{"formula": "reaction MoH2Cp2* + H* → MoHCp2* + H2* on Si-terminated Mo5Si3(110)", "xc": "rev-vdW-DF2", "remark": "a lower path, on which other bonds change too, may exist", "dTS(Mo-H), breaking bond [Å]": 2.15, "hydrogen–hydrogen distance in the transition state (bond being made) [Å]": 0.91, "ν_imag of the transition state (magnitude, slab frozen) [1/cm]": 369, "Bader charge on the adsorbate in the transition state (net) [e]": 0.00, "zero-point energy contribution to the forward activation barrier [eV]": -0.06}
{"formula": "the reaction MoH2Cp2* → MoHCp2* + H* on Mo(321) precovered with 6.6 CO per nm²", "case": "1.67 nm² cell", "xc": "rev-vdW-DF2", "dTS(Mo-H), breaking bond [Å]": 3.09, "ν_imag of the transition state (magnitude, slab frozen) [1/cm]": 572, "Bader charge on the adsorbate in the transition state (net) [e]": -1.13, "zero-point energy contribution to the forward activation barrier [eV]": -0.03}